First-principles data

formula  symmetry  functional  result
NaInSeTe  R3m  PET-OMat-S (machine-learned potential)  Voigt–Reuss–Hill shear modulus 5.99 GPa; isotropic Young's modulus in the Voigt–Reuss–Hill (VRH) scheme 16.32 GPa; c11 34.24 GPa; c12 18.62 GPa; c13 10.77 GPa; c33 29.64 GPa
ZrPtS3Te  P3m1  r²SCAN+rVV10  formation energy per atom -0.95 eV/atom